Calculated properties

Crystal	Space group	Functional	Result
Sn2Pd8Ti	No. 12	r2SCAN meta-GGA	interband ε2 (0.5 eV) 99; interband ε2 (0.75 eV) 61; interband ε2 (1 eV) 33; interband ε2 (1.25 eV) 28; interband ε2 (1.5 eV) 34; interband ε2 (2 eV) 31
Al2Pd2La	No. 139	r2SCAN meta-GGA	interband ε2 (3 eV) 5.2; interband ε2 (5 eV) 7.3
RuTl2KBr8	No. 10	r²SCAN+rVV10	interband ε2 (0.5 eV) 5.5; interband ε2 (0.75 eV) 7.5; interband ε2 (1 eV) 5.3; interband ε2 (1.25 eV) 3.4; interband ε2 (1.5 eV) 2.8; interband ε2 (2 eV) 2.2
KPtGe2	Cmcm	r2SCAN meta-GGA	interband ε2 (3 eV) 5.8; interband ε2 (5 eV) 5.5
ZnAuHf	No. 189	r2SCAN meta-GGA	interband ε2 (0.5 eV) 28; interband ε2 (0.75 eV) 34; interband ε2 (1 eV) 18; interband ε2 (1.25 eV) 26; interband ε2 (1.5 eV) 25; interband ε2 (2 eV) 30
SrYGa4	I-4m2	r2SCAN meta-GGA	interband ε2 (0.5 eV) 23; interband ε2 (0.75 eV) 16; interband ε2 (1 eV) 14; interband ε2 (1.25 eV) 15; interband ε2 (1.5 eV) 15; interband ε2 (2 eV) 14
TiVMoIr	F-43m	r2SCAN meta-GGA	interband ε2 (0.5 eV) 69; interband ε2 (0.75 eV) 55; interband ε2 (1 eV) 32; interband ε2 (1.25 eV) 57; interband ε2 (1.5 eV) 79; interband ε2 (2 eV) 32
Rh3MnH4	No. 221	r2SCAN meta-GGA	interband ε2 (3 eV) 15; interband ε2 (5 eV) 4.5
MoNbTa2B4	No. 38	r2SCAN meta-GGA	interband ε2 (0.5 eV) 51; interband ε2 (0.75 eV) 37; interband ε2 (1 eV) 31; interband ε2 (1.25 eV) 29; interband ε2 (1.5 eV) 28; interband ε2 (2 eV) 22
SnDyGe	No. 63	r2SCAN meta-GGA	interband ε2 (3 eV) 17; interband ε2 (5 eV) 9.4
CaPdGa2	Cmcm	r2SCAN meta-GGA	interband ε2 (0.5 eV) 49; interband ε2 (0.75 eV) 36; interband ε2 (1 eV) 27; interband ε2 (1.25 eV) 23; interband ε2 (1.5 eV) 18; interband ε2 (2 eV) 14
Sn2Ba3Ge2	No. 71	r2SCAN meta-GGA	interband ε2 (0.5 eV) 27; interband ε2 (0.75 eV) 26; interband ε2 (1 eV) 11; interband ε2 (1.25 eV) 9.1; interband ε2 (1.5 eV) 7.4; interband ε2 (2 eV) 8.6
La3Mg2Ag	P4/mmm	r2SCAN meta-GGA	interband ε2 (3 eV) 9.3; interband ε2 (5 eV) 3.8
Sn3PdIr2Y3	No. 189	r2SCAN meta-GGA	interband ε2 (3 eV) 17; interband ε2 (5 eV) 8.9
Sn3CuRh4La2	No. 115	r2SCAN meta-GGA	interband ε2 (0.5 eV) 74; interband ε2 (0.75 eV) 44; interband ε2 (1 eV) 36; interband ε2 (1.25 eV) 26; interband ε2 (1.5 eV) 20; interband ε2 (2 eV) 17
Co2MoWP4	No. 187	r2SCAN meta-GGA	interband ε2 (0.5 eV) 3.7; interband ε2 (0.75 eV) 9.4; interband ε2 (1 eV) 21; interband ε2 (1.25 eV) 21; interband ε2 (1.5 eV) 23; interband ε2 (2 eV) 19
Ga8NiCo2	No. 65	r2SCAN meta-GGA	interband ε2 (3 eV) 18; interband ε2 (5 eV) 8.9
Mo2GeC	P63/mmc	r2SCAN meta-GGA	interband ε2 (3 eV) 13; interband ε2 (5 eV) 13
Cu4ZrYSi4	No. 123	r2SCAN meta-GGA	interband ε2 (0.5 eV) 32; interband ε2 (0.75 eV) 27; interband ε2 (1 eV) 30; interband ε2 (1.25 eV) 33; interband ε2 (1.5 eV) 29; interband ε2 (2 eV) 21
Y2CaAs2	No. 127	r2SCAN meta-GGA	interband ε2 (0.5 eV) 19; interband ε2 (0.75 eV) 17; interband ε2 (1 eV) 16; interband ε2 (1.25 eV) 15; interband ε2 (1.5 eV) 8.7; interband ε2 (2 eV) 11
GaIn2Ir2	No. 71	r2SCAN meta-GGA	interband ε2 (3 eV) 8.1; interband ε2 (5 eV) 15
BaAu3Ga	P4/nmm	r2SCAN meta-GGA	interband ε2 (3 eV) 12; interband ε2 (5 eV) 5.5
AlPd4Mg2La	No. 166	r2SCAN meta-GGA	interband ε2 (0.5 eV) 102; interband ε2 (0.75 eV) 75; interband ε2 (1 eV) 47; interband ε2 (1.25 eV) 25; interband ε2 (1.5 eV) 18; interband ε2 (2 eV) 9.8
Ba2Pd4SnGe3	P-4m2	r2SCAN meta-GGA	interband ε2 (3 eV) 5.4; interband ε2 (5 eV) 7.8
AgPt2Hf	No. 139	r2SCAN meta-GGA	interband ε2 (3 eV) 16; interband ε2 (5 eV) 9.7
Al2Th2Se	No. 166	r²SCAN+rVV10	interband ε2 (0.5 eV) 48; interband ε2 (0.75 eV) 27; interband ε2 (1 eV) 29; interband ε2 (1.25 eV) 28; interband ε2 (1.5 eV) 23; interband ε2 (2 eV) 14
HfMg	No. 59	r2SCAN meta-GGA	interband ε2 (0.5 eV) 61; interband ε2 (0.75 eV) 58; interband ε2 (1 eV) 49; interband ε2 (1.25 eV) 38; interband ε2 (1.5 eV) 34; interband ε2 (2 eV) 23
In3Ni2La3	No. 12	r2SCAN meta-GGA	interband ε2 (0.5 eV) 86; interband ε2 (0.75 eV) 41; interband ε2 (1 eV) 28; interband ε2 (1.25 eV) 26; interband ε2 (1.5 eV) 25; interband ε2 (2 eV) 20
CaHfZnSb3	P21/m	r²SCAN+rVV10	interband ε2 (3 eV) 15; interband ε2 (5 eV) 8.8
GaCu3Sc2	No. 166	r2SCAN meta-GGA	interband ε2 (0.5 eV) 102; interband ε2 (0.75 eV) 54; interband ε2 (1 eV) 30; interband ε2 (1.25 eV) 24; interband ε2 (1.5 eV) 18; interband ε2 (2 eV) 12
Cu2ZnGeTe4	I-42m	r²SCAN+rVV10	interband ε2 (0.5 eV) 3.9; interband ε2 (0.75 eV) 6.4; interband ε2 (1 eV) 11; interband ε2 (1.25 eV) 9.2; interband ε2 (1.5 eV) 6.8; interband ε2 (2 eV) 4.1
Ca2Pt2Ge3	Cmcm	r2SCAN meta-GGA	interband ε2 (3 eV) 14; interband ε2 (5 eV) 7.6